{"formula": "ThSi2-type yttrium disilicide", "sg": "I4₁/amd", "xc": "AM05", "DOS within ~0.4 eV of E_F [states/eV per atom]": 0.453}
{"formula": "MgZn₅Se₄Te₂", "sg": "P31m", "case": "antimony at the selenium position (site 1 of 2), 1 out of 12", "xc": "r2SCAN", "unit-cell parameter a [Å]": 7.188, "lattice parameter c [Å]": 6.858, "avg. dopant–NN distance (4 neighbors) [Å]": 2.616, "relative change in mean atomic volume [%]": 1.251}
{"formula": "Y4SnN2S", "sg": "P-6m2", "case": "neutral N vacancy, 32-atom cell", "xc": "r2SCAN", "mean outward NN displacement Δr around the defect [Å]": 0.091, "maximum host-atom displacement [Å]": 0.099}
{"formula": "Hf₃Ni₂Si₃Ge", "sg": "Cm", "xc": "PET-OMat-S (machine-learned potential)", "transverse sound velocity v_t of the polycrystalline aggregate [km/s]": 2.854, "Debye temperature from elastic constants [K]": 381.1}
{"formula": "ScPd₃Au₃(101̄1) slab", "sg": "R3̄", "case": "11.8 Å thin film", "xc": "HSE06", "remark": "doubtful: it includes the strain energy of another functional's geometry", "specific surface energy [J/m²]": 1.2}
{"formula": "CoTcCl6", "sg": "P-31m", "case": "neutral Tc-on-Cl antisite, 24-atom cell", "xc": "HSE06", "remark": "doubtful", "calculated largest spacing between adjacent energy levels near the Fermi level [eV]": 1.526, "calculated energy separation between the highest filled and lowest empty states [eV]": 1.526, "net magnetic moment of the simulation cell (spin only) [Bohr magnetons]": 6}
{"formula": "CeOBiS₂", "sg": "P4/nmm", "xc": "optPBE-vdW", "remark": "doubtful: it includes the strain energy of another functional's geometry", "ΔH_f [eV per atom]": -1.9}
{"formula": "Mg2HgZn2Se5", "sg": "I-4m2", "xc": "r2SCAN+SOC", "conduction-band effective mass [m_0]": 0.15}
{"formula": "Pd₃Sn(100) slab", "sg": "I4/mmm", "case": "4.1 Å thin film", "xc": "HSE06", "calculated band gap [eV]": 0.0}
{"formula": "Rb2FeSe2O6", "sg": "R-3m", "case": "In substituting for Fe, 1 in 4", "xc": "M08-HX", "calculated energy separation between the highest filled and lowest empty states [eV]": 2.111, "net magnetic moment of the simulation cell (spin only) [Bohr magnetons]": 11, "largest on-site spin moment [Bohr magnetons]": 3.768}
{"formula": "Hf₃NbCN₂(100) slab", "sg": "I4mm", "case": "4.5 Å thin film", "xc": "PBEsol", "remark": "doubtful", "DOS within ~0.2 eV of E_F [states/eV per atom]": 0.497}
{"formula": "Mg₃ZnO₄", "sg": "Imm2", "xc": "SevenNet-l3i5 (machine-learned potential)", "mean atomic volume [Å3/atom]": 11}
{"formula": "Sn₄Cd₂Te₃S₃", "sg": "Amm2", "xc": "r2SCAN", "mean atomic volume [Å3/atom]": 28}
{"formula": "NbWS₃Se", "case": "neutral selenium-on-sulfur antisite (site 2 of 3) in a sheet, supercell of 36 atoms", "xc": "PBEsol", "DOS within ~0.4 eV of E_F [states/eV per atom]": 0.466}
{"formula": "Zr₂VS₄Te₂", "sg": "Cm", "case": "neutral hydrogen in an interstitial position, pure-element reservoirs, 27-atom supercell", "xc": "SevenNet-l3i5 (machine-learned potential)", "remark": "doubtful: it includes the strain energy of another functional's geometry", "defect formation energy [eV]": 0.3}
{"formula": "PdAl₄Si(110) slab", "sg": "I4₁/amd", "case": "10.5 Å thin film", "xc": "r2SCAN", "specific surface energy [J/m²]": 1.1}
{"formula": "VMoRu", "sg": "P4/nmm", "xc": "MACE-MPA-0 (machine-learned potential)", "mean atomic volume [Å3/atom]": 15}
{"formula": "Mg2Zn6S7Se", "sg": "Cm", "case": "Cu substituting for Zn (site 1 of 6), 1 in 12", "xc": "r2SCAN+SOC", "substitution energy E_sub [eV]": 2.0}
{"formula": "Rb₃LaCl₆", "sg": "R3̄", "case": "hafnium at the lanthanum position, 1 out of 4", "xc": "SOGGA", "calculated largest spacing between adjacent energy levels near the Fermi level [eV]": 4.534, "calculated energy separation between the highest filled and lowest empty states [eV]": 0.255}
{"formula": "HfTi7N8", "sg": "C2/m", "case": "V substituting for Ti (site 4 of 4), 1 in 21", "xc": "r2SCAN", "unit-cell parameter a [Å]": 6.040, "b-axis lattice constant [Å]": 8.533, "lattice parameter c [Å]": 6.055, "avg. dopant–NN distance (6 neighbors) [Å]": 2.133, "relative change in mean atomic volume [%]": -0.338}
{"formula": "In7AlP2As6", "sg": "Pmm2", "xc": "r2SCAN", "unit-cell parameter a [Å]": 4.239, "b-axis lattice constant [Å]": 8.538, "lattice parameter c [Å]": 11.93}
{"formula": "LaYInGa", "sg": "P4mm", "case": "neutral Y vacancy, 32-atom cell, from the pure elements", "xc": "r2SCAN+D3(BJ)-ATM+SOC", "remark": "doubtful: it includes the strain energy of another functional's geometry", "defect formation energy [eV]": 1.7}
{"formula": "Mg₄Rh₅Zn(110) slab", "sg": "P4/mmm", "case": "6.5 Å thin film", "xc": "PBEsol", "specific surface energy [J/m²]": 1.8}
{"formula": "SrAgSi", "sg": "I4̄m2", "case": "zinc at the silver position, 1 out of 10", "xc": "r2SCAN", "unit-cell parameter a [Å]": 4.439, "lattice parameter c [Å]": 15.19, "avg. dopant–NN distance (3 neighbors) [Å]": 2.517, "relative change in mean atomic volume [%]": -0.688}
{"formula": "ZrFe₄P₂", "sg": "P4₂/mnm", "case": "neutral vacant iron site, supercell of 28 atoms", "xc": "PBEsol+DMFT", "largest screened d-shell local moment in the paramagnetic phase [Bohr magnetons]": 1.233, "largest instantaneous d-electron local moment [Bohr magnetons]": 2.070}
{"formula": "Ru₂Ir₂CuAl₃", "sg": "R3̄m", "xc": "PBEsol", "bulk modulus [GPa]": 239}
{"formula": "HfTiGe", "sg": "P4/nmm", "case": "neutral Ge vacancy, 24-atom cell", "xc": "PBEsol", "DOS within ~0.4 eV of E_F [states/eV per atom]": 0.867}
{"formula": "Hf₂Pt₂InSb", "sg": "Fdd2", "case": "neutral lithium in an interstitial position, pure-element reservoirs, 24-atom supercell", "xc": "HSE06", "remark": "doubtful: it includes the strain energy of another functional's geometry", "defect formation energy [eV]": 0.6}
{"formula": "RhAg₂In", "sg": "P4/mmm", "case": "neutral vacant silver site, pure-element reservoirs, 32-atom supercell", "xc": "PET-OMAD-S (machine-learned potential)", "defect formation energy [eV]": 0.9}
{"formula": "RhAuCuZn", "sg": "F4̄3m", "xc": "PET-OMAD-S (machine-learned potential)", "ΔH_f [eV per atom]": -0.2}
{"formula": "La2PtPdP2", "sg": "P-6m2", "xc": "HSE06", "DOS within ~0.4 eV of E_F [states/eV per atom]": 0.249}
{"formula": "TcP₃(010) slab", "sg": "Pnma", "case": "4.6 Å thin film", "xc": "r2SCAN", "mean nearest-neighbour distance [Å]": 2.215, "separation of the film's two opposite outermost atomic planes [Å]": 3.528, "minimum interatomic distance [Å]": 2.176}